DFT (r2SCAN) gives the Al self-interstitial in w-AlN (charge +3, Cs symmetry, local vibrational mode: the 2nd highest of 2, mostly of atoms other than the defect's Al, in a phonon gap) a squared amplitude of the normalized mass-weighted eigenvector on one Al atom at a distance of 2.44 Å from the defect Al of 0.10, a fraction of the mode's kinetic energy on a nearby Al atom of 0.09, a KE(defect Al)/KE(mode) of 0.09, a modal KE fraction (nearby N, higher value of 2) of 0.09, a squared amplitude of the normalized mass-weighted eigenvector on a nearby N atom (smaller value of 2 such atoms) of 0.06 and a squared amplitude of the normalised mass-weighted eigenvector on one N atom at a distance of 2.14 Å from the defect Al of 0.04.
DFT (r2SCAN) predicts that C on Si's site next to N on C's site in 4H-SiC in P63mc (4H polytype, charge 0, Cs symmetry, local vibrational mode: the highest of 3, mostly of atoms other than the defect's C and N, in a phonon gap) has a proportion of the vibrational mode's kinetic energy localised on the carbon neighbour with the greater share among the 2 at 1.57 Å from the defect's carbon of 0.23, a fraction of the mode's kinetic energy on a C atom 1.57 Å from the defect C (smaller fraction of 2 such atoms) of 0.17 and a proportion of the vibrational mode's kinetic energy localised on one carbon atom 1.58 Å from the defect's carbon of 0.09.